First-principles data

Bi3Te2Se2 (C2/m); r2SCAN+rVV10; ⟨V_Bader⟩(Bi): 26.8 Å^3; ⟨V_Bader⟩(Te): 42.3 Å^3; ⟨V_Bader⟩(Se): 32.3 Å^3
C8H12ClNO2 (Cc); r2SCAN+rVV10; hole effective mass perpendicular to the ab plane: 2.1 mₑ; effective mass of holes in the a direction: 23 mₑ; hole effective mass along [010]: 38 mₑ
Hf6ON (P-31c, trigonal); r2SCAN; bulk modulus B: 159 GPa
CaZnOSe (P63mc); r2SCAN; second-order elastic constant C11: 126 GPa; second-order elastic constant C12: 53.3 GPa; second-order elastic constant C13: 42.7 GPa; second-order elastic constant C33: 97.3 GPa; second-order elastic constant C44: 30.8 GPa
Ta5FeRu6 (Immm, orthorhombic); r2SCAN; Ta 5d orbital occupancy per atom: 3.8; Ta 5d-band center vs. EF (occupied states): -3.52 eV; Fe 3d orbital occupancy per atom: 6.6; Fe 3d-band center vs. EF (occupied states): -2.97 eV; Ru 4d orbital occupancy per atom: 7.3; Ru 4d-band center vs. EF (occupied states): -3.27 eV
Rb2Pt3NpO12 (R-3m); r2SCAN; mean local plus induced spin moment per Pt atom: 0.99 μB
C11H6N2O (P2_1/c, monoclinic); r2SCAN+rVV10; hole effective mass along [010]: 3.3 mₑ; hole band mass in a direction inclined at 2° to [100]: 25 mₑ
SrMgRhZn (R3m, rhombohedral); r2SCAN; magnitude of the Zn quadrupole coupling constant: 20.7 MHz; highest-frequency Zn NQR line: 6.21 MHz